| compound | symmetry | case | method | remark | result |
|---|---|---|---|---|---|
| scission of surface-bound Ru(CH3)Cl3 into surface-bound RuCl3 and CH3 on Ru(0001) | - | - | rev-vdW-DF2 | this method puts whole depositions too far uphill | reaction energy (each species adsorbed separately) 0.05 eV |
| an O vacancy with added S near the interface of amorphous Al2O3 on amorphous InGaZn4O7 | - | 0.2 Å into the amorphous Al2O3 from interface 1 | r2SCAN | one site in one model; not checked against measurements | binding energy (positive if bound) relative to a free S atom (charge 0 before and after) 4.72 eV |
| MgCp2 adsorbed on fluorinated α-Al2O3(0001), with 15.3 bridging F per nm² | - | coverage 0.73 per nm², intact | r²SCAN+rVV10 | - | deformation energy of the surface 0.00 eV; deformation energy of the adsorbate 0.00 eV; interaction energy of the deformed adsorbate and surface -0.40 eV; nonlocal dispersion term of the adsorption energy -0.33 eV |
| anatase TiO2 | I41/amd | Cu on Ti's site, charge -2, spin 1/2, about C2v symmetry, nucleus: Cu with 6 O at 1.95 to 2.32 Å, part of the defect and with the most spin | DD-PBE0 on HSE06 geometries | - | net spin on the atom (in its Voronoi cell) 0.738 electrons |